DFT results

crystal	system	theory	remark	net spin polarization N↑ − N↓ in charge state 0 [μ_B]	nearest Si–Si spacing across the vacancy for q = 0 [angstrom]
V_O near the interfaces of a Hf₀.₅Zr₀.₅O₂/SiO₂ bilayer on Si(001)	2.3 Å into the amorphous SiO2 from interface 3, the second interface of SiO2 with Hf0.5Zr0.5O2, at a site bonded to 2 Si	HSE06	one site in one model	0.00	2.42